Calculations on Ru2W (Fd-3m) with RPBE (remark: doubtful: it includes the strain energy of another functional's geometry) yield an E_form of 0.34 eV per atom.
With rSCAN, we obtain for fluorite-type Al2Pt (Fm-3m) an electronic DOS in a window of about ±0.2 eV centered on the Fermi energy of 0.374 states/eV per atom and a mean Fermi velocity ⟨v_F⟩ of 10.37 10⁵ m/s.
With SCAN, we obtain for a sheet of Mo2S3Se (+2% biaxial strain in its plane) a harmonic mean of the directional hole effective masses of 1.964 m₀, an energy relative to the unstrained structure of 12.11 meV per atom and an average in-plane stress σ_2D (+ tensile, − compressive) of 3.091 N/m.
Calculations on Sc3Y2N5 (C2/m) with DFT-r2SCAN yield a shortest bond length from N to its first coordination sphere of 2.201 Å and a largest N–ligand distance in the first coordination shell of 2.446 Å.
With MACE-MPA-0 (machine-learned potential), we obtain for Hf2GeSiO8 (Cmm2) a Voigt–Reuss–Hill shear modulus of 118.1 GPa, a Young's modulus (Voigt–Reuss–Hill average) of 297.8 GPa, a polycrystalline Poisson's ratio ν (Hill average) of 0.261, a polycrystalline longitudinal sound velocity of 6.915 km s⁻¹, a transverse wave speed c_T in a polycrystalline solid of 3.930 km s⁻¹ and a Debye temperature (elastic) of 592.1 K.
Calculations on SnS (P63/mmc) with DFT-r2SCAN (remark: doubtful: it includes the strain energy of another functional's geometry) yield an energy relative to the Pnma phase of 176.8 meV per atom.
Calculations on SnCdGe2O7 (C2) with DFT (LDA) yield a harmonic mean of the directional hole effective masses of 2.551 m₀.
Calculations on AlGaIn2As4 (R3m) with DFT (LDA) yield an E_form of -0.28 eV per atom.